First-principles data

1. Cu2Lu2Se3S in P21, No. 4: r²SCAN+D4 formation energy per atom -1.37 eV/atom
2. LaGd7Be4O16 in P1: DFT-r2SCAN formation energy per atom -3.46 eV/atom
3. Ag3F14 in I4/m, No. 87: DFT-PBE formation energy per atom -0.66 eV/atom
4. Ru2YCaO6 in Imm2, No. 44: DFT-r2SCAN formation energy per atom -2.20 eV/atom
5. NaYCl4 in Imma: r²SCAN+rVV10 formation energy per atom -2.50 eV/atom
6. CoNa2O3 in Cmcm, No. 63: DFT-r2SCAN formation energy per atom -1.40 eV/atom
7. Cs3Sb2Te3 in R3, No. 146: r²SCAN+rVV10 formation energy per atom -0.79 eV/atom
8. V4C3 in R-3m, No. 166: DFT-r2SCAN formation energy per atom -0.58 eV/atom